an isolated pair of neutral Ca and Lu atoms, lowest electronic state found, head-on collision, by centre-of-mass energy / scalar-relativistic Hartree-Fock (remark: not checked against measurements) / classical turning point at 1 eV 2.539 Å / classical turning point at 3 eV 2.221 Å / classical turning point at 10 eV 1.796 Å / classical turning point at 30 eV 1.443 Å / classical turning point at 100 eV 1.098 Å / classical turning point at 300 eV 0.839 Å
isolated Nb⁰–Hg⁰ atom pair, lowest electronic state found, head-on collision, vs. center-of-mass energy / scalar-relativistic LDA (remark: not checked against measurements) / classical turning point at 1 eV 2.152 Å / classical turning point at 3 eV 2.005 Å / classical turning point at 10 eV 1.768 Å / classical turning point at 30 eV 1.512 Å / classical turning point at 100 eV 1.222 Å / classical turning point at 300 eV 0.975 Å
isolated O⁰–Ag⁰ atom pair, lowest electronic state found, head-on collision, vs. center-of-mass energy / scalar-relativistic r²SCAN (remark: not checked against measurements) / classical turning point at 1000 eV 0.4552 Å / classical turning point at 3000 eV 0.2951 Å
isolated Al⁰–Sc⁰ atom pair, lowest electronic state found, head-on collision, vs. center-of-mass energy / scalar-relativistic Hartree-Fock (remark: not checked against measurements) / classical turning point at 1000 eV 0.4274 Å / classical turning point at 3000 eV 0.2691 Å
isolated Ni⁰–Bi⁰ atom pair, lowest electronic state found, head-on collision, vs. center-of-mass energy / scalar-relativistic ωB97M-V (remark: not checked against measurements) / classical turning point at 1000 eV 0.671 Å / classical turning point at 3000 eV 0.4931 Å
an isolated pair of neutral Si and Rh atoms, lowest electronic state found, head-on collision, by centre-of-mass energy / scalar-relativistic LDA (remark: not checked against measurements) / classical turning point at 1000 eV 0.527 Å / classical turning point at 3000 eV 0.3574 Å
an isolated pair of neutral H and Al atoms, lowest electronic state found, head-on collision, by centre-of-mass energy / scalar-relativistic ωB97M-V (remark: not checked against measurements) / classical turning point at 1000 eV 0.1048 Å
isolated Ca⁰–W⁰ atom pair, lowest electronic state found, head-on collision, vs. center-of-mass energy / scalar-relativistic CCSD(T) (remark: not checked against measurements) / classical turning point at 300 eV 0.842 Å / classical turning point at 1000 eV 0.612 Å
isolated F⁰–Cl⁰ atom pair, lowest electronic state found, head-on collision, vs. center-of-mass energy / scalar-relativistic Hartree-Fock (remark: not checked against measurements) / classical turning point at 1 eV 1.361 Å / classical turning point at 3 eV 1.270 Å / classical turning point at 10 eV 1.121 Å / classical turning point at 30 eV 0.952 Å / classical turning point at 100 eV 0.752 Å / classical turning point at 300 eV 0.565 Å
Bi + Bi system (two neutral atoms in free space), lowest electronic state found, head-on collision, vs. center-of-mass energy / scalar-relativistic LDA (remark: not checked against measurements; lacks spin-orbit coupling, which matters here) / classical turning point at 1 eV 2.066 Å / classical turning point at 3 eV 1.997 Å / classical turning point at 10 eV 1.843 Å / classical turning point at 30 eV 1.627 Å / classical turning point at 100 eV 1.348 Å
isolated Pd⁰–Cd⁰ atom pair, lowest electronic state found, head-on collision, vs. center-of-mass energy / scalar-relativistic LDA (remark: not checked against measurements) / classical turning point at 1 eV 1.965 Å / classical turning point at 3 eV 1.867 Å / classical turning point at 10 eV 1.687 Å / classical turning point at 30 eV 1.472 Å / classical turning point at 100 eV 1.202 Å / classical turning point at 300 eV 0.947 Å
isolated Na⁰–Tl⁰ atom pair, lowest electronic state found, head-on collision, vs. center-of-mass energy / scalar-relativistic MP2 (remark: not checked against measurements; lacks spin-orbit coupling, which matters here) / classical turning point at 1 eV 2.206 Å / classical turning point at 3 eV 1.951 Å / classical turning point at 10 eV 1.617 Å / classical turning point at 30 eV 1.326 Å / classical turning point at 100 eV 1.041 Å